Ba2Bi2O2Se3 (C2/m) | DFT (PBEsol) | Debye temperature from elastic constants 206.3 K